formula; space group; method; remark; softest optical mode frequency at q = 0 (negative if unstable) [1/cm]
Cl6CsRe; #148; PET-OMat-S (machine-learned potential); -; 28.53
Cu3Ga8Pd2; #65; PET-OMat-S (machine-learned potential); doubtful: it relaxed to a cell whose proportions differ from the given one's by over 8%; 35.96